Computed values

crystal & space group & system & functional & total magnetic moment per atom [μB/atom] \\
\hline
WReSe4 & P-6m2 & - & PBE+D3(BJ) & 0.05 \\
VMoSSe3 & P3m1 & - & GGA-PBE & 0.15 \\
CoNiAl2 & P2/m & +0.75% biaxial strain in the (010) plane & GGA-PBE & 0.21 \\
AgCrTe2 & P-3m1 & - & HSE03 & 0.76 \\
V7Cr2Ni6 & P2/m & - & GGA-PBE & 0.00 \\
CaFeF5 & P2_1/c & - & PBE+U & 0.00 \\
MnFeNi2 & Cmmm & - & GGA-PBEsol & 0.00 \\
ScFe2Si3 & I4/mmm & - & GGA-PBE & 0.00 \\